Calculated properties

H interstitial near the interface between Al₂O₃ and In-terminated InP(001), 4.4 Å into the amorphous Al2O3 from interface 1, the upper cation-terminated (001) face of InP against Al2O3, bonded to 1 O at charge +1, bonded to 2 Al at charge -1 / TASK (remark: one site in one model; shallow levels aren't counted; its depth differs with its charge) / stable charge across the gap of InP: 1 e